First-principles data

BiZr (P2₁3, no. 198), neutral Zr interstitial (Zrᵢ), calculated in a cell of 32 atoms | DFT-HSE06 | near-Fermi-level density of states (DOS, window half-width ≈ 0.4 eV) 0.447 states/eV per atom